Calculated properties

| Formula | Symmetry | Case | Functional | Remark | Result |
|---|---|---|---|---|---|
| monoclinic ZnP2S6 | C2/c, #15 | - | r2SCAN | - | Zn a-axis RMS displacement at 298 K 0.113 Å; rms displacement of Zn along the b axis at 298 K 0.128 Å; root-mean-square displacement of zinc along the c axis at 298 K 0.136 Å; P a-axis RMS displacement at 298 K 0.095 Å; rms displacement of P along the b axis at 298 K 0.097 Å; root-mean-square displacement of phosphorus along the c axis at 298 K 0.096 Å |
| ZnMoO2 | R-3m | - | r²SCAN+U | has imaginary modes | phonon ω_min (imaginary modes negative) -153 1/cm |
| tetragonal RuMgSbO6 | P4_2nm, #102 | calculated at 600 K | r2SCAN | - | cubic anharmonicity of the forces at classical thermal amplitudes as a percentage of the harmonic term 20; Γ_4ph as a percentage of Γ_total for heat-carrying phonons 6; percentage contribution of tunneling to thermal conductivity 6 |
| orthorhombic TiAlFeO5 | Cmc2_1, #36 | - | r²SCAN+U and HSE06 | signs depend on the cell's orientation | piezoelectric constant d15 -0.5 pC/N; piezoelectric constant d24 3.5 pC/N; piezoelectric constant d31 1.1 pC/N; piezoelectric constant d32 -1.2 pC/N; piezoelectric constant d33 0.1 pC/N |